With r2SCAN, we obtain for CoSr3ON2 (P4/mmm) (600 K) a phonon thermal conductivity (κph) of 2.7 W/(m K), a phonon thermal conductivity of the isotopically pure crystal of 2.7 W/(m K), a lattice thermal conductivity at a crystallite size of 100 nm of 2.2 W/(m K), a lattice component of thermal diffusivity of 1.2 mm²/s, a volumetric heat capacity at constant volume of 2.19 MJ/(m³ K) and an anharmonic linewidth/frequency (heat-capacity-weighted, %) of 7.2.
With r2SCAN+U, we obtain for BiFeIn2O6 (R3) (at 600 K) a phonon thermal conductivity (κph) of 2.3 W/(m K), a phonon thermal conductivity of the isotopically pure crystal of 2.3 W/(m K), a lattice thermal conductivity at a crystallite size of 100 nm of 1.9 W/(m K), a lattice component of thermal diffusivity of 0.76 mm²/s, a volumetric heat capacity at constant volume of 3.03 MJ/(m³ K) and an anharmonic linewidth/frequency (heat-capacity-weighted, %) of 7.4.